{"formula": "monoclinic HfO₂", "case": "Al dopant on a Hf site, charge state +1", "xc": "DFT (r2SCAN)", "distance between Al and its nearest O neighbour [Å]": 1.79, "bond-stretching force constant k between Al and its nearest O neighbor [eV/Å²]": 10.4, "distance between Al and its 2nd closest neighboring O atom [Å]": 1.84, "Al–O stretching force constant for the 2nd nearest O atom [eV/Å²]": 7.4, "Al–O distance (3rd nearest O atom) [Å]": 1.88, "Al–O bond-stretching force constant k (3rd closest O atom) [eV/Å²]": 7.3}
{"formula": "m-ZrO₂", "case": "Al dopant on a Zr site, charge state -1", "xc": "DFT (PBEsol)", "interatomic distance r(Al–O) to the 7th closest O atom [Å]": 2.79, "bond-stretching force constant k between Al and its 7th closest O atom [eV/Å²]": -1.6}
{"formula": "bixbyite In₂O₃", "sg": "#206", "case": "Al dopant on an In site, S₆ site of the In sublattice, no net charge", "xc": "DFT (r2SCAN)", "Al-O bond length (6 nearest O atoms) [Å]": 1.99, "force constant k of the Al–O stretch (6 nearest O atoms) [eV/Å²]": 1.0}